According to r2SCAN meta-GGA, a neutral nitrogen vacancy (V_N) (site 2 of 3) in ordered Hf0.2Ti0.8N [R-3m] (40-atom supercell) has a mean outward displacement of first-shell atoms from the defect site of 0.033 Å and a maximum change in position of a host atom of 0.062 Å.
According to DFT (PBEsol), a neutral barium vacancy (V_Ba) in BaPbNb2O6 [P4/mmm] (40-atom supercell) has a mean outward displacement of first-shell atoms from the defect site of 0.051 Å and a maximum change in position of a host atom of 0.284 Å.
At the DFT (PBEsol) level, a neutral platinum vacancy (V_Pt) in fluorite-type PtIn2 (24-atom supercell) shows a mean outward displacement of first-shell atoms from the defect site of -0.061 Å and a maximum change in position of a host atom of 0.061 Å.
According to DFT (PBE), a neutral nickel vacancy (V_Ni) (next to 4 Ni and 8 Pd) in Pd2Ni3 [I4/mmm] (25-atom supercell) has a mean outward displacement of first-shell atoms from the defect site of -0.011 Å and a maximum change in position of a host atom of 0.042 Å.
At the r2SCAN meta-GGA level, a neutral Nb vacancy in NbSi2 [P3212] (27-atom cell) shows a mean outward displacement of first-shell atoms from the defect site of -0.062 Å and a maximum change in position of a host atom of 0.158 Å.
According to DFT (PBEsol), a neutral Ta vacancy (site 2 of 2) in KLiTa2O6 [C2] (30-atom cell) has a mean outward displacement of first-shell atoms from the defect site of 0.038 Å and a maximum change in position of a host atom of 0.687 Å.
According to DFT (PBEsol), a neutral lithium vacancy (V_Li) in LiRh [P-6m2] (36-atom supercell) has a mean outward displacement of first-shell atoms from the defect site of -0.047 Å and a maximum change in position of a host atom of 0.100 Å.
According to DFT (PBE), a neutral copper vacancy (V_Cu) in Cu2ScGaO4 [P-3m1] (32-atom supercell) has a mean outward displacement of first-shell atoms from the defect site of 0.088 Å and a maximum change in position of a host atom of 0.102 Å.
According to r2SCAN meta-GGA, neutral sulfur on the selenium site (S_Se) in LuNaSSe [I41md] (32-atom supercell) has a mean outward displacement of first-shell atoms from the defect site of -0.045 Å and a maximum change in position of a host atom of 0.052 Å.
According to r2SCAN meta-GGA, neutral zirconium on the hafnium site (Zr_Hf) in ordered Hf0.25Zr0.75C [Pm-3m] (32-atom supercell) has a mean outward displacement of first-shell atoms from the defect site of 0.014 Å and a maximum change in position of a host atom of 0.014 Å.
At the DFT (PBEsol) level, a neutral Cr-on-Li antisite (site 2 of 3) in Li4MoCrO8 [Amm2] (28-atom cell) shows a mean outward displacement of first-shell atoms from the defect site of -0.112 Å and a maximum change in position of a host atom of 0.248 Å.
At the r2SCAN meta-GGA level, a neutral Y vacancy in Y3Au3Sb4 [I-43d] (40-atom cell) shows a mean outward displacement of first-shell atoms from the defect site of -0.008 Å and a maximum change in position of a host atom of 0.056 Å.